Calculated properties

Within optPBE-vdW, OsBe4Ge (#216) is found to have a N(E) within ~0.2 eV of EF of 0.181 states/eV per atom.